Simulation summary

- α-cristobalite SiO2(101) slab bearing 4.9 single silanols (≡Si-OH) per square nanometer of surface, band of the symmetric Ga-C stretch of CH3 bonded to Ga (mixed with the Ga-O stretch of O bonded to Ga and Si; motion of the slab's own bonds; 2 modes per cell) at the reacting site after the step O-H* + GaMe3 → O-GaMe2* + CH4, 1.6 nm² cell: PBEsol (remark: the product may have lower forms) average bond length for the stretching mode 1.941 Å
- (0001) face of beta-Si3N4 carrying 6.0 NH2 sites and 6.0 NH sites per nm², band of the symmetric N-H stretch of NH2 bonded to Si (one mode per cell) at the reacting site after the step N-H* + HfCl4 → N-HfCl3* + HCl, 1.5 nm² cell: r2SCAN+rVV10 (remark: the product may have lower forms) average bond length for the stretching mode 1.008 Å, Cartesian interatomic force constant along the bond 43.0 eV/Å²
- otherwise H-covered Si(001)-2×1, band of the Ge-H stretch of GeH bonded to three Si (one mode per cell) at the reacting site after the step H2O(g) → OH* + H* (at the two atoms of one dimer (bare Si and bare Ge)), 2.4 nm² cell: rev-vdW-DF2 (remark: the product may have lower forms) average bond length for the stretching mode 1.552 Å